Calculated properties

Task: estimate the r2SCAN+rVV10 result for the band of the antisymmetric Ge-H stretch of GeH3 bonded to Si (one mode per cell) at the reacting site after the step GeH4(g) → GeH3* + H* (at the two atoms of one dimer (bare Si and bare Sn)) on clean Si(001)-(2×1) surface (cell area 2.4 nm²) (remark: not checked against measurements; the product may have lower forms).
Answer: infrared intensity (per cell, field normal to the surface) 0.1 km/mol

Task: estimate the GGA-PBEsol result for the band of the symmetric C-H stretch of CH3 bonded to N (5 modes per cell) at the reacting site after the step La-O-H* + Hf(NMe2)4 → La-O-Hf(NMe2)3* + HNMe2 (earlier: LaCp3 binds at O-H and loses Cp as CpH, then H2O replaces the grafted group's Cp with OH, releasing CpH (twice)) on α-cristobalite SiO2(101) with a single-silanol density of 4.9 nm⁻² (cell area 1.6 nm²) (remark: not checked against measurements; another conformer than in r2SCAN+rVV10; other bonds also changed, which the equation doesn't show; the product may have lower forms).
Answer: infrared intensity (per cell, field normal to the surface) 220 km/mol

Q: What does rev-vdW-DF2 give for the band of the symmetric N-H stretch of weakly hydrogen-bonded NH2 bonded to Si (7 modes per cell) at the reacting site before the step N-H* + HfI4 → N-HfI3* + HI on β-Si3N4(0001) surface terminated with 6.0 NH2 and 6.0 NH per nm² (cell area 1.5 nm²) (remark: not checked against measurements)?
A: The infrared intensity (per cell, field normal to the surface) is 0.3 km/mol.

Q: What does r2SCAN+rVV10 give for the band of the bend of OH bonded to two Hf (the 4th highest in wavenumber of 4 such; one mode per cell) at the reacting site before the step O-H* + HfCl4 → O-HfCl3* + HCl on amorphous HfO2 with 6.7 OH per nm² (1.2 nm² cell) (remark: not checked against measurements; one small patch, and a learned potential made the glass; less sure, as it couples to atoms that were held)?
A: The infrared intensity (per cell, field normal to the surface) is 26 km/mol.

Q: What does GGA-PBEsol give for the band of the bend of OH bonded to Ga and In (the highest in wavenumber of 3 such; one mode per cell) at the reacting site before the step O-H* + O-SiH2(NEt2)* → (O)2SiH2* + HNEt2 (earlier: SiH2(NEt2)2 binds at O-H and loses NEt2 as HNEt2) on amorphous InGaZnO4 with 6.9 OH per nm² (1.2 nm² cell) (remark: not checked against measurements; one small patch, and a learned potential made the glass)?
A: The infrared intensity (per cell, field normal to the surface) is 17 km/mol.